Simulation summary

formula, symmetry, system, functional, remark, result
*CH3NC → *CH2NC + *H over Ni(111), -, -, harmonic transition-state theory on rev-vdW-DF2, this method missed its lab check on barriers, log10 of the forward rate constant in s⁻¹ at 200 °C 0.5; log10 of the forward rate constant in s⁻¹ at 300 °C 2.3; log10 of the forward rate constant in s⁻¹ at 400 °C 3.6; log10 of the backward rate constant in site⁻¹ s⁻¹ at 300 °C and unit coverages 5.6
amorphous Si3N4 with 4.3 NH2 and 4.3 NH per nm², -, "reaction N-H* + HfCp(NMe2)3 → N-Hf(C5H5)(NMe2)2* + HNMe2 (HfCp(NMe2)3 = (cyclopentadienyl)tris(dimethylamido)hafnium) at a full inhibitor layer of acetylacetone (enol) (bound by Hacac + NH2* → C5H7O2* + NH3; 3.4 per nm²), less one molecule per cell,, 1.16 nm² cell, gas at 10 Pa", transition-state theory on ωB97M-V//r²SCAN+rVV10, "not checked against measurements; from a constrained structure, not a true saddle; its edge-sharing tetrahedra may be unusually reactive; one patch of a glass that a learned potential made; the slab has a lower form; with estimated vibrations", "log₁₀ of the net reaction rate per surface site (s⁻¹) at 150 °C, side reactions ignored -16.6; log₁₀ of the net reaction rate per surface site (s⁻¹) at 250 °C, side reactions ignored -14.3; log₁₀ of the net reaction rate per surface site (s⁻¹) at 350 °C, side reactions ignored -12.7"
a-SiO2 (4.1 OH/nm²), -, "reaction O-H* + Mo(cht)(CO)3 → O-Mo(CO)3(cht·H)* (Mo(cht)(CO)3 = tricarbonyl(cycloheptatriene)molybdenum) at a full inhibitor layer of bis(dimethylamino)dimethylsilane (bound by SiMe2(NMe2)2 + H* → SiC4H12N* + C2H7N; 2.1 per nm²), less one molecule per cell,, at a gas pressure of 10 Pa, in a 1.45 nm² simulation cell", transition-state theory on optB88-vdW//r²SCAN+rVV10, not checked against measurements; a lower path may exist; one patch of a glass that a learned potential made; the reference layer relaxed to a lower form; the slab has a lower form; with estimated vibrations, "Arrhenius activation energy of the reaction from the adsorbed state at 250 °C 1.40 eV; log10 k_fwd (k_fwd in s⁻¹, adsorbed reactant) at 250 °C -0.9; log10 of the reverse rate constant in s⁻¹ at 250 °C 4.9; log₁₀ of the forward reaction rate per surface site (s⁻¹) at 250 °C, back reaction ignored -5.8"
"CCCCC(a) → CCC(a) + C2(a) at the Si-terminated MoSi2(112) surface, tetragonal polymorph", -, -, r²SCAN+rVV10//rev-vdW-DF2, the same calculation in rev-vdW-DF2 missed its lab check; the surface itself rearranges, transition-state energy relative to the adsorbed reactant 2.19 eV
c-In2O3, -, "O vacancy (V_O), q = +2", DFT-r2SCAN, -, "O Bader charge (mean of 4 atoms, 3.3 Å from defect centre) -1.27 e; O Bader charge (mean of 2 atoms, 3.6 Å from defect centre) -1.27 e; net Bader charge of one oxygen atom located 3.7 Å from the centre of the defect -1.27 e"
gas-phase reaction [Sc(vinyl)3]2 → 2 Sc(vinyl)3, -, -, ωB97M-V//PBE0-D3(BJ), not checked against measurements, "reaction enthalpy for dissociation at 298 K 168.3 kJ/mol; ΔrG (298 K, 1 bar) 102 kJ/mol; ΔrG (500 K, 1 bar) 58 kJ/mol; ΔrG (700 K, 1 bar) 17 kJ/mol"
wurtzite GaN, P6_3mc, "Ge on the N site (Ge_N), charge +2, spin 3/2, about C3v symmetry, nucleus: N with 4 Ga at 1.90 to 1.96 Å, 3.32 Å from the atom with the most spin, mean of 3 alike", r²SCAN on HSE06 geometries, -, CQ(¹⁴N) 0.45 MHz; Voronoi spin population of the atom 0.079 electrons
Al(CH2CHCH2)I* → Al(CH2CHCH2)* + I* on Al/Rh-terminated RhAl(110), -, -, harmonic transition-state theory on r²SCAN+rVV10//rev-vdW-DF2, the same calculation in rev-vdW-DF2 missed its lab check on barriers; DFT didn't follow the whole path, log10 of the forward rate constant in s⁻¹ at 200 °C 11.9; log10 of the forward rate constant in s⁻¹ at 300 °C 12.0; log10 of the forward rate constant in s⁻¹ at 400 °C 12.2; log10 of the backward rate constant in site⁻¹ s⁻¹ at 300 °C and unit coverages 8.9
B–O bond cleavage in B(OH)2-OB(OH)2 (a cluster model of B2O3) by F⁻ in aqueous solution, -, "associative pathway, 3 additional explicit waters, etchant concentration 1 mol/L", B3LYP-D4/C-PCM, this method missed its lab check, free-energy increase ΔG at 25 °C between the two states identified by ωB97M-V as setting the barrier 74.4 kJ/mol
gaseous TiF2(NH2), -, name: amidodifluorotitanium, CCSD(T)//ωB97X-D3(BJ), not checked against measurements; a large triples correction, ionisation energy (vertical) 8.28 eV
amorphous-phase Hf2Si2O5N2, -, "reaction Hf-N + HF → Hf-F + H-N of one molecule with one Hf-N bond, 3 typical bonds, averaged", PBE0-D3(BJ) on r²SCAN+rVV10 geometries, the same calculation in r2SCAN+rVV10 missed its lab check on reaction energies; a learned potential made the glass; the search is unsure in glasses with a metal; many such bonds gave no path; at some sites the attacked bond doesn't fully break, overall reaction energy from the free gas molecule and guest-free glass to the product (negative if downhill) -0.53 eV
amorphous indium gallium zinc oxide with an atomic ratio of In:Ga:Zn = 2:2:1, -, "In atom (neighbours O at 2.10, 2.11, 2.13, 2.14 and 2.28 Å; nearest metal Zn at 3.10 Å; 3.76 Å from the defect) at interstitial H (charge +1; as a hydroxyl; nearest metals Ga at 2.3 Å, Ga at 2.5 Å, Ga at 2.6 Å, In at 2.7 Å and In at 3.5 Å)", HSE06 on r²SCAN geometries, "such values missed their lab check, which had only other elements; a learned potential made the glass; includes a lasting rearrangement of the glass; the sign means little, as η is near 1", ¹¹⁵In quadrupolar coupling constant C_Q -174 MHz; quadrupole asymmetry parameter η 0.96
nitrogen vacancy near the Al2O3/GaN(0001) interface, -, "d = 0.9 Å from interface 2 into GaN, (000-1) N-face of GaN abutting Al2O3, NN: 1 Al + 3 Ga", TASK, one site in one model; a metastable level in HSE06; the same calculation in HSE06 missed its lab check, (+2/+1) charge transition level above the VBM of GaN 0.19 eV
4H-SiC(0001) covered with H, -, "reaction Al(CH3)3(g) + H* → Al(CH3)2* + CH4(g) (exchange with a surface group; the two bonds swap partners) at a surface Si atom, cell cross-section 0.98 nm² parallel to the surface", ωB97M-V//r²SCAN+rVV10, not checked against measurements, "energy barrier measured from the adsorbed state 1.89 eV; ETS relative to separated reactants 1.43 eV; energy barrier of the reverse surface reaction, from adsorbed products 1.89 eV; overall energy barrier including desorption (largest rise from any state to a later one) 1.89 eV"
"near-interfacial V_O defect with one F atom added, a-HfO2 on a-In3GaZn2O8", -, "depth in a-In3GaZn2O8 = 6.4 Å, relative to interface 1", HISS, one site in one model; shallow levels aren't counted, most stable charge state over the full EF range of the a-In3GaZn2O8 bandgap 1 e
*CH3C(CH3)C(CH3)CH3 → *CH3C(CH2)C(CH3)CH3 + *H over Ru(0001), -, -, RPBE//rev-vdW-DF2, not checked against measurements, reaction energy at infinite separation of the adsorbed species -0.47 eV
low-density amorphous InGaZnO4 (4.75 g/cm³), -, "Zn atom (bonded to 4 O at 1.91 to 2.25 Å), pristine, quenched model 8", HSE06 on r²SCAN geometries, such values missed their lab check; a learned potential made the glass, C_Q(⁶⁷Zn) 33.7 MHz
"N-doped SiGe (F-43m, 6.25% of Ge sites substituted, 1.5×10²¹ cm⁻³)", -, "ordered alloy, neutral dopants in a periodic supercell, undoped r2SCAN lattice parameters, 3m site symmetry, without SOC", HSE06 on r²SCAN geometries, "not checked against measurements; another form is close in energy, and other methods may prefer it", conduction band energy at the L point with respect to the CBM in the pristine host 0.426 eV
single Ru adatom on the Mo(110) surface alloy with 25 at.% Si in the outermost layer, -, -, transition-state theory on r²SCAN+rVV10, "not checked against measurements; the added element's arrangement is assumed; the prefactor is assumed, and may be tenfold off", exchange rate per path with a surface atom at 25 °C 0.019 s⁻¹; exchange rate per path with a surface atom at 100 °C 14 s⁻¹; exchange rate per path with a surface atom at 250 °C 25000 s⁻¹; exchange rate per path with a surface atom at 400 °C 1.6e+06 s⁻¹
L12 TiIr3, Pm-3m, -, r²SCAN + Boltzmann transport with electron-phonon scattering, this method missed its lab check on Hall coefficients for a constant mean free path, weak-field ordinary Hall coefficient at 295 K 3.21 ×10⁻¹⁰ m³/C; phonon-limited μH(295 K) 25 cm²/Vs
Pt(CH3)Cp adsorbed on Si-terminated PtSi(011) (axes b < a < c), -, -, optB88-vdW//rev-vdW-DF2, the same calculation in rev-vdW-DF2 missed its lab check; the surface itself rearranges, "formation energy with Pt(s), CH4(g) and H2(g) as reference states 5.49 eV"
baddeleyite-type HfO2, -, "C–F defect pair (C_O–F_i), charge 0, spin 1/2, on the O site with 3 Hf at a mean 2.08 Å, about C1 symmetry, nucleus: Hf with 7 O at 2.09 to 2.27 Å and 1 C at 2.21 Å, 2.21 Å from the atom with the most spin", PBEsol on HSE06 geometries, "a lower, rearranged state exists; the isotropic part lacks core polarization", A_iso(¹⁷⁷Hf) -13.8 MHz; ¹⁷⁷Hf dipolar HFC A_dip (A∥ = A_iso + 2A_dip) 0.44 MHz
"monoclinic HfO2 (space group P21/c) in which aluminum substitutes for 12.5% of the cations, filling one by one consecutive cation layers normal to b of the polar phase, and 3.12% of the oxygen sites are left empty to compensate", -, Hf28Al4O62 cell at its equilibrium lattice parameters, r²SCAN+rVV10, -, effective coordination number of aluminum 4.5; average bond length of Al 1.846 Å; effective coordination number of hafnium 6.5; average bond length of Hf 2.113 Å; effective coordination number of oxygen 3.2; average bond length of O 2.074 Å
gas-phase reaction between MoO2Cl2 and SiH2Cl2 yielding the addition product MoO(SiH2ClO)Cl3, -, -, ωB97X-D3(BJ), -, internuclear distance R(Si-Cl) of the ruptured bond in the reaction product 3.49 Å; Mayer bond order of the broken Si-Cl bond in the product 0.00; interatomic distance R(Mo-Cl) of the newly created bond in the product 2.30 Å; Mayer bond order between the newly bonded Mo and Cl atoms in the product 1.04; interatomic distance R(Si-O) of the newly created bond in the product 1.66 Å; Mayer bond order between the newly bonded Si and O atoms in the product 1.02
wurtzite AlN with Li on 4.17% of the cation sites and Hf on 8.33% of the cation sites, -, "stress-free, one quasi-random Al42Hf4Li2N48 cell", DFT (LDA), the same calculation in r2SCAN+rVV10 missed its lab check, "high-frequency relative permittivity ε∞ perpendicular to c 4.79; electronic contribution-only relative permittivity ε∞,33, 3 ∥ c 5.05"
bare NiAl(110), -, "surface Al atom (bonded to 6 Ni and 4 Al, and to Br of the adsorbate; level with the adsorbate-free surface's top heavy atom) beside reacted HBr (split into Br (on Al and Ni) and H (on Ni)), coverage 1.08 per nm²", r²SCAN ΔSCF on r²SCAN+rVV10 geometries, "its lab check passed, but had no case like this; other products may be lower", Al 2p3/2 BE shift from the substrate signal 0.40 eV; initial-state Al 2p3/2 chemical shift referenced to the substrate signal 0.56 eV; final-state contribution to the Al 2p3/2 core-level shift relative to the substrate peak -0.16 eV
(111) surface of rhodium carrying 1.0 F per nm² on the terrace, -, "etch step *RhF + *F → RhF2(g) (the Rh is an adatom, and takes F from the terrace), simulation cell with a 0.99 nm² cross-section parallel to the surface", r²SCAN+rVV10, not checked against measurements; a higher saddle may lie on the way; r2SCAN+rVV10's magnetism here may be an artefact; the open-shell product is less sure, overall barrier including desorption (largest rise from any state to a later one) 3.57 eV
gas-phase dissociative ionization e⁻ + InMe(OH) → InMe + OH⁺ + 2 e⁻, -, -, CCSD(T)//ωB97X-D3(BJ), not checked against measurements, thermochemical reaction threshold ΔE(0 K) 15.35 eV
Si–Si bond cleavage by water in the Si cluster model SiH2(OH)-SiH(SiH3)2 in the aqueous phase, -, "3 additional explicit water molecules, pure water, associative pathway, not the lowest one found", LC-ωPBE-D3(BJ)/SMD//B3LYP-D4, this method missed its lab check, "effective activation Gibbs energy at 25 °C (maximum rise above the lowest preceding minimum, reactants included) 98.0 kJ/mol"
trigonal YOF, -, Ta on the Y site (Ta_Y), DD-RSH-CAM, -, nearest-neighbor Ta-O distance (charge state +2) 1.88 Å; tantalum displacement from the lattice site in the +2 charge state 0.22 Å; nearest-neighbor Ta-O distance (charge state +1) 1.95 Å; tantalum displacement from the lattice site in the +1 charge state 0.18 Å; nearest-neighbor Ta-O distance (charge state 0) 2.16 Å; tantalum displacement from the lattice site in the 0 charge state 0.03 Å
S_Mo substitutional impurity in unsupported Janus monolayer MoSSe with 2H structure, -, -, dielectric-dependent range-separated hybrid r²SCAN, -, stable defect charge q (EF = midgap) 0.00 e; q_max (stable charge states) 1 e; lowest thermodynamically stable charge state -1 e
"a single Cu adatom on bare TiN(111), ending in Ti", -, -, rev-vdW-DF2, the program warned about an electronic state, "nearest-neighbor Ti distance at the saddle point of the minimum-barrier hop 2.48 Å; adatom height at the transition state of the easiest hop, relative to the clean surface's outermost atom 1.93 Å; atoms-in-molecules (AIM) charge at the saddle point of the minimum-barrier hop -0.62 e; unsigned Hirshfeld spin moment of the adatom in the transition state for the easiest hop 0.09 μ_B"